Relaxed structures from a DFT study of Re on Mo's site beside O on Te's site in free-standing monolayer 2H-MoTe2

They can include metastable forms and reference structures, such as a clean host or a free molecule. Learned potentials proposed many of the starting structures, and made any amorphous part.

A slab (Mo35OReTe71, net moment 1 μB), relaxed in HSE06:
108
Lattice="21.0747 0 0 -10.5374 18.2512 0 0 0 20" pbc="T T F"
Te 0 2.106 7.994
Te 3.487 2.055 8.332
Te 17.588 2.055 8.333
Te -1.769 5.081 8.338
Te 1.769 5.081 8.338
Te 7.009 2.03 8.403
Te 10.537 2.03 8.408
Te 14.065 2.03 8.403
Te 5.275 5.079 8.374
Te 8.782 5.065 8.419
Te 12.293 5.065 8.419
Te 15.8 5.079 8.374
Te -3.514 8.113 8.401
Te 0 8.131 8.365
Te 3.515 8.113 8.401
Te 7.025 8.106 8.422
Te 10.538 8.101 8.424
Te 14.05 8.106 8.422
Te -5.268 11.143 8.412
Te 5.269 11.144 8.412
Te 8.777 11.134 8.432
Te 12.299 11.133 8.432
Te -1.758 11.159 8.409
Te 1.759 11.159 8.409
Te 10.537 14.14 8.373
Te -7.029 14.172 8.386
Te -3.525 14.197 8.418
Te 0 14.2 8.404
Te 3.525 14.198 8.418
Te 7.03 14.174 8.387
Te -8.867 17.223 8.41
Te -5.29 17.233 8.359
Te -1.763 17.242 8.407
Te 1.763 17.242 8.407
Te 5.29 17.234 8.359
Te 8.866 17.223 8.41
Re -0.002 0.375 10.005
Mo -1.572 2.981 10.032
Mo 1.573 2.98 10.032
Mo 3.485 0.031 10.114
Mo 17.589 0.031 10.114
Mo 0 6.077 10.12
Mo 10.537 0.008 10.193
Mo 8.772 3.034 10.196
Mo 12.303 3.033 10.196
Mo 5.218 3.065 10.156
Mo 15.856 3.065 10.156
Mo 3.513 6.056 10.161
Mo 7.009 6.069 10.197
Mo 10.537 6.076 10.211
Mo 14.066 6.068 10.198
Mo 17.563 6.056 10.161
Mo -5.26 9.116 10.202
Mo -1.744 9.113 10.181
Mo 1.745 9.113 10.181
Mo 5.261 9.117 10.202
Mo 8.781 9.105 10.215
Mo 12.294 9.105 10.215
Mo -7.009 12.165 10.205
Mo -3.52 12.159 10.198
Mo 0 12.174 10.194
Mo 3.52 12.16 10.198
Mo 7.01 12.167 10.205
Mo 10.539 12.157 10.208
Mo 8.811 15.131 10.172
Mo 12.265 15.13 10.173
Mo -5.308 15.23 10.18
Mo -1.756 15.215 10.192
Mo 1.756 15.214 10.192
Mo 5.308 15.231 10.18
Mo -3.554 18.243 10.176
Mo 3.554 18.244 10.176
O 0 2.131 11.026
Te -8.922 17.347 11.805
Te 8.921 17.347 11.806
Te 3.365 2.051 11.887
Te 17.71 2.052 11.886
Te -1.703 4.972 11.891
Te 1.704 4.971 11.89
Te 6.966 2.028 11.952
Te 10.537 2.025 11.985
Te 14.108 2.028 11.953
Te 5.237 5.053 11.974
Te 8.768 5.055 11.988
Te 12.306 5.055 11.988
Te 15.838 5.053 11.975
Te -3.489 8.075 11.966
Te 0.001 8.068 11.956
Te 3.49 8.075 11.965
Te 7.011 8.094 11.992
Te 10.538 8.097 12.006
Te 14.064 8.094 11.992
Te -5.261 11.144 11.995
Te -1.753 11.143 11.975
Te 1.754 11.143 11.975
Te 5.262 11.144 11.994
Te 8.773 11.145 11.99
Te 12.303 11.145 11.991
Te -7.04 14.21 11.989
Te -3.535 14.212 11.963
Te 0 14.202 11.983
Te 3.536 14.212 11.963
Te 7.041 14.211 11.988
Te 10.537 14.183 12.001
Te -1.78 17.249 11.968
Te 1.779 17.249 11.968
Te -5.344 17.269 11.952
Te 5.344 17.269 11.952

A slab (Mo35OReTe71, charge -1, net moment 2 μB), relaxed in HSE06:
108
Lattice="21.0747 0 0 -10.5374 18.2512 0 0 0 20" pbc="T T F"
Te -0.061 2.137 7.98
Te 17.535 2.062 8.315
Te -1.8 5.114 8.322
Te 1.744 5.082 8.32
Te -5.205 17.184 8.293
Te 5.263 17.236 8.348
Te 3.437 2.017 8.39
Te 6.994 2.007 8.403
Te 10.522 2.029 8.397
Te 14.035 2.035 8.395
Te 5.25 5.063 8.365
Te 8.756 5.063 8.419
Te 12.268 5.076 8.409
Te 15.772 5.094 8.363
Te -3.53 8.129 8.39
Te -0.009 8.134 8.355
Te 3.504 8.103 8.402
Te 7.011 8.108 8.411
Te 10.52 8.117 8.415
Te 14.031 8.122 8.412
Te 5.263 11.144 8.405
Te -5.268 11.151 8.399
Te -1.752 11.155 8.398
Te 1.758 11.153 8.399
Te 8.771 11.156 8.426
Te 12.296 11.161 8.423
Te -7.007 14.189 8.373
Te -3.501 14.18 8.414
Te 0.01 14.189 8.391
Te 3.517 14.193 8.41
Te 7.01 14.181 8.369
Te 10.534 14.186 8.382
Te -1.738 17.229 8.402
Te 1.758 17.236 8.395
Te 8.82 17.236 8.386
Te -8.86 17.299 8.466
Re -0.121 0.429 10.004
Mo -1.653 3.018 10.011
Mo 1.465 3.022 10.032
Mo 17.548 0.037 10.103
Mo 15.821 3.078 10.144
Mo -0.015 6.088 10.11
Mo 17.534 6.079 10.149
Mo -6.858 18.173 10.123
Mo 10.55 0.008 10.186
Mo 8.76 3.021 10.188
Mo 12.277 3.043 10.186
Mo 5.221 3.065 10.151
Mo 3.487 6.039 10.155
Mo 6.979 6.074 10.188
Mo 10.517 6.089 10.199
Mo 14.041 6.082 10.185
Mo -1.751 9.115 10.171
Mo 1.732 9.113 10.174
Mo 5.255 9.119 10.194
Mo 8.764 9.117 10.204
Mo 12.279 9.125 10.202
Mo 15.801 9.129 10.191
Mo -3.509 12.143 10.19
Mo -6.997 12.177 10.194
Mo 0.006 12.169 10.186
Mo 3.514 12.155 10.19
Mo 6.997 12.183 10.195
Mo 10.536 12.178 10.197
Mo 12.313 15.145 10.166
Mo -5.267 15.225 10.175
Mo -1.73 15.199 10.186
Mo 1.753 15.21 10.184
Mo 5.291 15.234 10.17
Mo 8.759 15.157 10.162
Mo -3.529 18.205 10.172
Mo 3.533 18.243 10.166
O -0.096 2.174 11.029
Te -8.92 17.404 11.744
Te 3.33 2.022 11.829
Te 8.877 17.364 11.816
Te 6.955 2.008 11.94
Te 14.081 2.035 11.939
Te 17.664 2.065 11.872
Te -1.737 4.994 11.876
Te 1.673 4.975 11.901
Te -0.012 8.069 11.948
Te 5.319 17.273 11.944
Te 10.524 2.027 11.978
Te 5.216 5.039 11.97
Te 8.745 5.055 11.969
Te 12.282 5.067 11.975
Te 15.81 5.068 11.96
Te -3.507 8.089 11.955
Te 3.48 8.067 11.95
Te 7 8.097 11.983
Te 10.521 8.113 11.992
Te 14.044 8.109 11.977
Te -5.263 11.149 11.987
Te -1.747 11.136 11.968
Te 1.753 11.137 11.969
Te 5.258 11.146 11.984
Te 8.769 11.166 11.974
Te 12.299 11.17 11.976
Te -7.018 14.22 11.987
Te -3.51 14.191 11.955
Te 0.011 14.191 11.98
Te 3.529 14.208 11.955
Te 7.021 14.218 11.985
Te 10.532 14.224 11.972
Te -5.253 17.214 12.02
Te -1.751 17.236 11.962
Te 1.777 17.245 11.964

A slab (Mo35OReTe71, charge -1), relaxed in HSE06:
108
Lattice="21.0747 0 0 -10.5374 18.2512 0 0 0 20" pbc="T T F"
Te 0 2.157 7.98
Te 3.464 2.066 8.343
Te 17.61 2.066 8.343
Te -1.767 5.116 8.343
Te 1.767 5.116 8.342
Te 6.999 2.032 8.413
Te 10.537 2.033 8.415
Te 14.076 2.032 8.413
Te 5.267 5.083 8.387
Te 8.779 5.066 8.432
Te 12.296 5.066 8.433
Te 15.808 5.083 8.387
Te -3.511 8.127 8.412
Te 3.511 8.127 8.412
Te 7.021 8.106 8.438
Te 10.537 8.101 8.439
Te 14.054 8.106 8.438
Te 0 8.154 8.375
Te -5.26 11.143 8.421
Te 5.26 11.143 8.421
Te -1.756 11.172 8.417
Te 1.756 11.172 8.418
Te 10.537 14.113 8.386
Te -7.021 14.157 8.381
Te -3.529 14.204 8.432
Te 0 14.209 8.409
Te 3.53 14.205 8.432
Te 7.021 14.157 8.382
Te -5.308 17.237 8.361
Te -1.767 17.248 8.412
Te 1.768 17.248 8.412
Te 5.308 17.237 8.362
Te 8.768 11.13 8.456
Te 12.306 11.13 8.456
Te -8.906 17.191 8.453
Te 8.905 17.191 8.454
Re 0 0.469 9.977
Mo -1.556 3.031 10.039
Mo 1.555 3.031 10.039
Mo 3.474 0.033 10.112
Mo 17.601 0.034 10.113
Mo 0 6.107 10.13
Mo 10.537 0.012 10.197
Mo 8.769 3.032 10.203
Mo 12.305 3.031 10.204
Mo 5.207 3.067 10.163
Mo 15.867 3.068 10.164
Mo -3.509 6.076 10.173
Mo 3.509 6.076 10.173
Mo 7.003 6.067 10.209
Mo 10.537 6.075 10.223
Mo 14.072 6.068 10.209
Mo -5.255 9.123 10.215
Mo -1.743 9.131 10.193
Mo 1.743 9.13 10.193
Mo 5.254 9.122 10.215
Mo 8.778 9.097 10.23
Mo 12.297 9.096 10.23
Mo 10.537 12.144 10.227
Mo -6.985 12.167 10.218
Mo -3.516 12.161 10.208
Mo 0 12.186 10.203
Mo 3.516 12.161 10.208
Mo 6.985 12.166 10.218
Mo 8.795 15.058 10.187
Mo 12.28 15.058 10.187
Mo -5.321 15.233 10.185
Mo -1.754 15.224 10.197
Mo 1.754 15.224 10.197
Mo 5.322 15.234 10.186
Mo -3.561 18.242 10.179
Mo 3.562 18.242 10.179
O -0.001 2.211 11.061
Te -8.962 17.328 11.753
Te 8.962 17.328 11.754
Te 3.34 2.055 11.883
Te 17.734 2.055 11.884
Te -1.702 5.002 11.906
Te 1.702 5.002 11.906
Te 6.956 2.026 11.954
Te 10.537 2.025 11.99
Te 14.119 2.026 11.954
Te 5.228 5.052 11.982
Te 8.765 5.052 11.995
Te 12.31 5.052 11.995
Te 15.846 5.053 11.983
Te -3.486 8.088 11.979
Te 0 8.088 11.968
Te 3.485 8.088 11.979
Te 7.005 8.092 12.003
Te 10.537 8.094 12.02
Te 14.069 8.092 12.003
Te -5.25 11.145 12.01
Te 5.25 11.145 12.01
Te 8.76 11.141 11.998
Te 12.314 11.141 11.998
Te -1.75 11.157 11.986
Te 1.75 11.157 11.986
Te -7.025 14.198 12.014
Te -3.539 14.223 11.963
Te 0 14.215 11.989
Te 3.539 14.223 11.963
Te 7.025 14.197 12.015
Te 10.537 14.16 12.02
Te -5.365 17.277 11.952
Te -1.784 17.256 11.97
Te 1.785 17.257 11.97
Te 5.366 17.277 11.953

A slab (Mo35OReTe71, charge -2, net moment 1 μB), relaxed in HSE06:
108
Lattice="21.0747 0 0 -10.5374 18.2512 0 0 0 20" pbc="T T F"
Te -0.123 2.094 7.97
Te 17.5 2.049 8.335
Te -1.795 5.096 8.346
Te -5.199 17.207 8.322
Te 7.066 2 8.389
Te 10.551 2.025 8.428
Te 14.033 2.03 8.423
Te 1.782 5.08 8.388
Te 5.269 5.074 8.43
Te 12.28 5.078 8.443
Te 15.776 5.092 8.396
Te -3.517 8.125 8.422
Te 0.006 8.129 8.386
Te 14.04 8.126 8.442
Te 3.519 8.154 8.39
Te -5.26 11.155 8.428
Te -1.746 11.156 8.421
Te 1.761 11.159 8.433
Te 5.271 11.159 8.438
Te -6.995 14.202 8.394
Te -3.493 14.185 8.435
Te 0.014 14.191 8.418
Te 3.513 14.194 8.435
Te 6.999 14.179 8.392
Te 10.537 14.201 8.416
Te -1.728 17.23 8.435
Te 1.76 17.231 8.421
Te 5.245 17.227 8.376
Te 8.776 17.216 8.392
Te 3.468 2.073 8.452
Te 8.778 5.06 8.455
Te 7.018 8.117 8.452
Te 10.527 8.122 8.453
Te 8.779 11.167 8.454
Te 12.303 11.17 8.452
Te -8.874 17.318 8.483
Re -0.183 0.394 10.019
Mo 1.338 2.949 10.036
Mo -1.697 2.985 10.033
Mo 17.526 0.026 10.128
Mo -0.029 6.086 10.133
Mo -6.871 18.176 10.138
Mo 10.567 0.004 10.217
Mo 5.374 3.022 10.191
Mo 8.798 3.004 10.221
Mo 12.295 3.042 10.22
Mo 15.807 3.07 10.175
Mo 7.023 6.086 10.225
Mo 10.535 6.088 10.233
Mo 14.05 6.088 10.216
Mo 17.543 6.068 10.176
Mo 3.524 6.175 10.191
Mo -5.265 9.131 10.218
Mo -1.74 9.123 10.197
Mo 1.757 9.118 10.201
Mo 5.246 9.141 10.226
Mo 8.772 9.138 10.236
Mo 12.292 9.136 10.232
Mo -3.501 12.15 10.214
Mo -6.99 12.189 10.218
Mo 0.003 12.174 10.213
Mo 3.517 12.17 10.22
Mo 7.007 12.195 10.225
Mo 10.543 12.187 10.224
Mo -8.743 15.165 10.187
Mo -5.252 15.233 10.196
Mo -1.725 15.196 10.212
Mo 1.756 15.21 10.214
Mo 5.282 15.227 10.2
Mo 8.733 15.161 10.187
Mo -3.508 18.23 10.198
Mo 3.525 18.239 10.197
O -0.187 2.11 11.095
Te 3.357 2.067 11.802
Te -8.935 17.429 11.757
Te 17.638 2.05 11.904
Te -1.73 4.973 11.896
Te 1.707 4.967 11.872
Te 8.845 17.351 11.851
Te 7.032 1.992 12.02
Te 10.553 2.02 12.014
Te 14.082 2.028 11.976
Te 5.234 5.054 11.978
Te 8.769 5.05 12.002
Te 12.297 5.071 12.008
Te 15.818 5.067 11.987
Te -3.493 8.086 11.975
Te 0.001 8.061 11.967
Te 3.493 8.124 12.025
Te 7.007 8.111 12.009
Te 10.53 8.122 12.017
Te 14.055 8.117 12.006
Te -1.744 11.138 11.996
Te 1.753 11.143 11.992
Te -5.255 11.156 12.008
Te 5.266 11.163 12.013
Te 8.78 11.181 12.006
Te 12.308 11.184 12.001
Te -7.006 14.235 12.009
Te -3.506 14.197 11.98
Te 0.012 14.191 12.009
Te 3.525 14.21 11.99
Te 7.015 14.221 12.019
Te 10.537 14.244 11.986
Te -5.255 17.237 12.03
Te -1.745 17.233 11.984
Te 1.779 17.238 11.999
Te 5.307 17.265 11.973

A slab (Mo35OReTe71, charge +1), relaxed in rev-vdW-DF2:
108
Lattice="21.2289 0 0 -10.6145 18.3848 0 0 0 20" pbc="T T F"
Te 0 2.027 7.982
Te 3.533 2.067 8.297
Te 17.695 2.068 8.304
Te -1.779 5.071 8.316
Te 1.777 5.072 8.314
Te 5.32 5.117 8.34
Te 15.908 5.115 8.346
Te 0 8.164 8.336
Te 10.614 14.288 8.343
Te -8.879 17.377 8.321
Te -5.307 17.365 8.325
Te 5.307 17.365 8.331
Te 8.877 17.378 8.323
Te 7.075 2.052 8.362
Te 10.616 2.052 8.377
Te 14.155 2.052 8.366
Te 8.85 5.113 8.382
Te 12.38 5.112 8.386
Te -3.542 8.159 8.371
Te 3.542 8.161 8.368
Te 7.082 8.174 8.385
Te 10.615 8.173 8.391
Te 14.147 8.173 8.387
Te -5.316 11.232 8.384
Te -1.772 11.229 8.377
Te 1.773 11.23 8.378
Te 5.316 11.234 8.385
Te 8.848 11.233 8.387
Te 12.38 11.232 8.388
Te -7.088 14.303 8.364
Te -3.543 14.298 8.375
Te 0.001 14.3 8.374
Te 3.544 14.3 8.377
Te 7.087 14.305 8.368
Te -1.769 17.37 8.372
Te 1.772 17.37 8.376
Re 0 0.213 10.012
Mo -1.589 2.932 10.03
Mo 1.592 2.932 10.027
Mo 3.514 0.028 10.103
Mo 17.716 0.027 10.108
Mo 5.273 3.081 10.146
Mo 0 6.087 10.112
Mo 7.047 0.006 10.164
Mo 10.614 0.012 10.184
Mo 14.183 0.007 10.169
Mo 8.838 3.067 10.186
Mo 12.392 3.066 10.189
Mo 15.954 3.081 10.153
Mo 3.535 6.082 10.15
Mo 7.067 6.122 10.186
Mo 10.614 6.132 10.201
Mo 14.162 6.123 10.19
Mo 17.694 6.081 10.154
Mo -1.759 9.165 10.171
Mo 1.76 9.164 10.17
Mo 5.305 9.183 10.19
Mo 8.848 9.194 10.203
Mo 12.382 9.193 10.204
Mo 15.923 9.182 10.192
Mo -3.546 12.254 10.186
Mo 0 12.254 10.184
Mo 3.547 12.255 10.188
Mo 7.089 12.272 10.192
Mo 10.614 12.275 10.191
Mo 14.141 12.272 10.191
Mo -5.33 15.346 10.166
Mo -1.772 15.325 10.181
Mo 1.773 15.325 10.183
Mo 5.329 15.347 10.17
Mo 8.883 15.354 10.154
Mo 12.348 15.351 10.152
O 0.002 2.012 10.992
Te 3.416 2.061 11.907
Te 17.815 2.062 11.911
Te -1.713 4.966 11.901
Te 1.715 4.966 11.897
Te -8.939 17.497 11.874
Te 8.943 17.499 11.878
Te 7.032 2.049 11.972
Te 10.613 2.047 11.999
Te 14.195 2.05 11.978
Te 5.283 5.091 11.986
Te 8.835 5.103 12.003
Te 12.392 5.104 12.005
Te 15.946 5.092 11.99
Te -3.518 8.124 11.977
Te 0 8.103 11.966
Te 3.519 8.123 11.976
Te 7.068 8.163 12.005
Te 10.614 8.171 12.018
Te 14.16 8.165 12.008
Te -5.312 11.236 11.998
Te -1.769 11.214 11.985
Te 1.769 11.214 11.985
Te 5.312 11.235 11.999
Te 8.848 11.247 12.008
Te 12.381 11.248 12.007
Te -7.104 14.345 11.978
Te -3.557 14.313 11.982
Te -0.001 14.301 11.993
Te 3.556 14.313 11.985
Te 7.106 14.345 11.98
Te 10.616 14.335 11.992
Te -5.362 17.398 11.962
Te -1.788 17.376 11.981
Te 1.786 17.376 11.983
Te 5.362 17.398 11.967

A slab (Mo35OReTe71, net moment 1 μB), relaxed in rev-vdW-DF2:
108
Lattice="21.2289 0 0 -10.6145 18.3848 0 0 0 20" pbc="T T F"
Te -0.001 2.104 7.972
Te 3.516 2.076 8.311
Te 17.712 2.077 8.31
Te -1.783 5.116 8.318
Te 1.782 5.116 8.318
Te 0 8.189 8.344
Te 10.614 14.256 8.348
Te -5.326 17.365 8.338
Te 5.327 17.366 8.337
Te 7.064 2.051 8.38
Te 10.614 2.05 8.387
Te 14.165 2.051 8.38
Te 5.314 5.119 8.356
Te 8.846 5.109 8.398
Te 12.382 5.109 8.398
Te 15.914 5.12 8.356
Te -3.539 8.175 8.378
Te 3.539 8.175 8.378
Te 7.077 8.171 8.4
Te 10.614 8.169 8.402
Te 14.152 8.171 8.4
Te -5.307 11.23 8.391
Te -1.77 11.242 8.386
Te 1.771 11.242 8.386
Te 5.308 11.23 8.391
Te 8.841 11.225 8.408
Te 12.388 11.225 8.408
Te -7.076 14.282 8.358
Te -3.548 14.305 8.394
Te 0 14.308 8.381
Te 3.548 14.305 8.394
Te 7.077 14.283 8.358
Te -8.922 17.35 8.382
Te -1.775 17.374 8.384
Te 1.776 17.374 8.384
Te 8.922 17.351 8.382
Re 0.001 0.354 10.004
Mo -1.586 2.996 10.034
Mo 1.585 2.995 10.034
Mo 3.511 0.039 10.111
Mo 17.718 0.04 10.112
Mo 0 6.118 10.12
Mo 7.038 -0.001 10.176
Mo 10.614 0.012 10.193
Mo 14.192 0 10.175
Mo 5.261 3.086 10.16
Mo 8.836 3.062 10.198
Mo 12.393 3.062 10.198
Mo 15.968 3.087 10.159
Mo 3.535 6.106 10.164
Mo 7.062 6.119 10.199
Mo 10.614 6.128 10.212
Mo 14.166 6.12 10.199
Mo 17.693 6.106 10.164
Mo -5.298 9.186 10.202
Mo -1.759 9.181 10.181
Mo 1.759 9.181 10.181
Mo 5.297 9.187 10.202
Mo 8.845 9.182 10.214
Mo 12.383 9.182 10.214
Mo -7.063 12.267 10.203
Mo -3.543 12.253 10.198
Mo 0 12.265 10.193
Mo 3.544 12.253 10.197
Mo 7.063 12.268 10.203
Mo 10.615 12.256 10.206
Mo 8.864 15.249 10.169
Mo 12.366 15.248 10.169
Mo -5.346 15.343 10.178
Mo -1.769 15.331 10.191
Mo 1.769 15.331 10.191
Mo 5.347 15.344 10.178
O 0 2.126 11.031
Te -8.98 17.475 11.828
Te 8.981 17.476 11.828
Te 3.391 2.07 11.911
Te 17.837 2.07 11.912
Te -1.716 5.005 11.914
Te 1.715 5.004 11.913
Te 7.022 2.047 11.979
Te 10.615 2.045 12.008
Te 14.207 2.047 11.979
Te 5.277 5.094 11.998
Te 8.833 5.099 12.012
Te 12.395 5.1 12.012
Te 15.952 5.095 11.997
Te -3.515 8.139 11.991
Te 0 8.125 11.977
Te 3.515 8.139 11.991
Te 7.063 8.161 12.014
Te 10.614 8.166 12.028
Te 14.165 8.161 12.015
Te -5.301 11.232 12.014
Te -1.766 11.226 11.997
Te 1.766 11.226 11.997
Te 5.302 11.232 12.014
Te 8.838 11.238 12.011
Te 12.39 11.238 12.011
Te -7.089 14.321 12.012
Te -3.559 14.319 11.985
Te 0 14.31 12.003
Te 3.56 14.32 11.984
Te 7.09 14.322 12.011
Te 10.614 14.301 12.019
Te -5.383 17.4 11.971
Te -1.792 17.38 11.991
Te 1.793 17.38 11.99
Te 5.383 17.4 11.97

A slab (Mo35OReTe71, charge -1), relaxed in rev-vdW-DF2:
108
Lattice="21.2289 0 0 -10.6145 18.3848 0 0 0 20" pbc="T T F"
Te -0.001 2.144 7.96
Te 3.499 2.082 8.32
Te 17.73 2.082 8.322
Te -1.782 5.144 8.317
Te 1.782 5.144 8.317
Te -5.34 17.364 8.342
Te 5.34 17.364 8.342
Te 7.057 2.048 8.388
Te 10.615 2.048 8.395
Te 14.172 2.048 8.388
Te 5.307 5.118 8.368
Te 8.845 5.105 8.41
Te 12.384 5.106 8.411
Te 15.922 5.118 8.369
Te -3.536 8.183 8.385
Te 0 8.204 8.351
Te 3.536 8.183 8.384
Te 7.074 8.17 8.415
Te 10.615 8.167 8.413
Te 14.155 8.17 8.415
Te -5.3 11.226 8.399
Te -1.768 11.249 8.393
Te 1.768 11.249 8.393
Te 5.3 11.226 8.398
Te 8.835 11.221 8.429
Te 12.394 11.221 8.429
Te 10.615 14.229 8.353
Te -7.07 14.268 8.352
Te -3.552 14.307 8.408
Te 0 14.312 8.386
Te 3.552 14.307 8.408
Te 7.07 14.268 8.352
Te -8.955 17.321 8.422
Te 8.954 17.321 8.421
Te -1.779 17.375 8.39
Te 1.779 17.375 8.39
Re -0.001 0.434 9.986
Mo -1.569 3.039 10.037
Mo 1.569 3.038 10.037
Mo 3.503 0.037 10.112
Mo 17.726 0.036 10.112
Mo 0 6.136 10.125
Mo 10.614 0.011 10.199
Mo 5.255 3.081 10.167
Mo 8.834 3.055 10.205
Mo 12.396 3.054 10.205
Mo 15.973 3.081 10.167
Mo -3.529 6.121 10.172
Mo 3.53 6.121 10.171
Mo 7.059 6.115 10.208
Mo 10.614 6.126 10.222
Mo 14.17 6.116 10.209
Mo -5.288 9.187 10.213
Mo -1.759 9.191 10.189
Mo 1.759 9.19 10.189
Mo 5.288 9.187 10.212
Mo 8.846 9.173 10.226
Mo 12.383 9.172 10.227
Mo -3.539 12.249 10.206
Mo 3.54 12.25 10.206
Mo 10.615 12.248 10.222
Mo -7.04 12.268 10.214
Mo 0 12.272 10.2
Mo 7.04 12.268 10.214
Mo 8.85 15.179 10.182
Mo 12.379 15.18 10.182
Mo -5.36 15.342 10.184
Mo -1.765 15.334 10.197
Mo 1.765 15.334 10.197
Mo 5.36 15.342 10.184
Mo -3.583 18.381 10.18
Mo 3.582 18.381 10.18
O -0.001 2.187 11.059
Te -9.012 17.456 11.787
Te 9.011 17.455 11.788
Te 3.371 2.071 11.907
Te 17.859 2.071 11.907
Te -1.714 5.029 11.926
Te 1.714 5.029 11.925
Te 7.014 2.041 11.983
Te 10.614 2.041 12.014
Te 14.215 2.041 11.984
Te 5.268 5.091 12.001
Te 8.831 5.093 12.018
Te 12.397 5.093 12.017
Te 15.961 5.092 12.001
Te -3.51 8.145 12.002
Te 0 8.136 11.984
Te 3.51 8.145 12.002
Te 7.059 8.158 12.021
Te 10.614 8.162 12.04
Te 14.17 8.158 12.022
Te -5.292 11.229 12.026
Te -1.762 11.233 12.006
Te 1.762 11.233 12.005
Te 5.292 11.228 12.026
Te 8.829 11.234 12.015
Te 12.4 11.234 12.015
Te -7.078 14.308 12.037
Te -3.563 14.324 11.984
Te 0 14.315 12.01
Te 3.563 14.324 11.984
Te 7.078 14.308 12.037
Te 10.615 14.277 12.04
Te -5.4 17.403 11.973
Te -1.796 17.382 11.995
Te 1.796 17.382 11.994
Te 5.399 17.403 11.973

A slab (Mo35OReTe71, charge -2, net moment 1 μB), relaxed in rev-vdW-DF2:
108
Lattice="21.2289 0 0 -10.6145 18.3848 0 0 0 20" pbc="T T F"
Te -0.009 2.135 7.954
Te 3.497 2.084 8.32
Te 17.715 2.085 8.323
Te -1.795 5.139 8.325
Te 1.777 5.138 8.325
Te -7.072 14.267 8.341
Te 7.053 14.269 8.34
Te -5.348 17.364 8.346
Te 5.328 17.364 8.345
Te 7.049 2.049 8.382
Te 14.161 2.049 8.382
Te 10.605 2.05 8.404
Te 5.3 5.121 8.373
Te 8.836 5.108 8.415
Te 12.375 5.108 8.416
Te 15.911 5.121 8.374
Te -3.546 8.185 8.382
Te -0.009 8.201 8.358
Te 3.528 8.185 8.38
Te 7.065 8.174 8.419
Te 10.606 8.168 8.411
Te 14.146 8.173 8.419
Te -5.309 11.227 8.404
Te -1.777 11.246 8.396
Te 1.758 11.247 8.396
Te 5.291 11.227 8.403
Te 8.825 11.225 8.434
Te 12.387 11.224 8.435
Te 10.605 14.241 8.368
Te -3.559 14.306 8.411
Te -0.01 14.308 8.384
Te 3.54 14.306 8.409
Te -8.958 17.32 8.417
Te 8.938 17.319 8.417
Te -1.79 17.373 8.396
Te 1.77 17.373 8.396
Re -0.01 0.425 9.981
Mo -1.571 3.025 10.034
Mo 1.557 3.022 10.033
Mo 3.494 0.041 10.109
Mo 17.715 0.039 10.11
Mo -0.009 6.13 10.124
Mo 7.022 0.007 10.179
Mo 10.605 0.008 10.2
Mo 14.187 0.007 10.179
Mo 5.258 3.079 10.166
Mo 8.813 3.053 10.206
Mo 12.397 3.052 10.207
Mo 15.951 3.079 10.167
Mo -3.542 6.133 10.174
Mo 3.524 6.135 10.173
Mo 7.051 6.12 10.21
Mo 10.605 6.134 10.224
Mo 14.161 6.12 10.211
Mo -5.292 9.185 10.215
Mo -1.775 9.187 10.191
Mo 1.757 9.187 10.19
Mo 5.273 9.186 10.213
Mo 8.843 9.171 10.227
Mo 12.368 9.17 10.228
Mo -3.547 12.249 10.207
Mo 3.528 12.25 10.206
Mo -7.046 12.283 10.215
Mo -0.01 12.273 10.201
Mo 7.028 12.284 10.214
Mo 10.606 12.251 10.221
Mo 8.811 15.184 10.18
Mo 12.399 15.184 10.18
Mo -5.374 15.333 10.183
Mo -1.769 15.327 10.197
Mo 1.751 15.326 10.197
Mo 5.354 15.333 10.182
O -0.008 2.175 11.057
Te -9.017 17.456 11.785
Te 8.997 17.454 11.784
Te 3.367 2.072 11.903
Te 17.845 2.072 11.902
Te -1.726 5.022 11.918
Te 1.71 5.022 11.916
Te 7.004 2.041 11.989
Te 10.605 2.043 12.007
Te 14.205 2.041 11.99
Te 5.26 5.093 11.998
Te 8.822 5.095 12.015
Te 12.388 5.095 12.015
Te 15.951 5.092 11.999
Te -3.519 8.147 12.008
Te -0.008 8.132 11.979
Te 3.502 8.148 12.008
Te 7.05 8.163 12.019
Te 10.605 8.164 12.045
Te 14.161 8.162 12.021
Te -5.301 11.23 12.024
Te -1.771 11.231 12.004
Te 1.753 11.231 12.003
Te 5.283 11.231 12.022
Te 8.818 11.239 12.01
Te 12.392 11.238 12.011
Te -7.081 14.31 12.046
Te -3.571 14.324 11.981
Te -0.009 14.312 12.012
Te 3.552 14.324 11.981
Te 7.061 14.311 12.045
Te 10.605 14.291 12.021
Te -5.41 17.402 11.966
Te -1.808 17.38 11.989
Te 1.788 17.379 11.989
Te 5.39 17.401 11.966
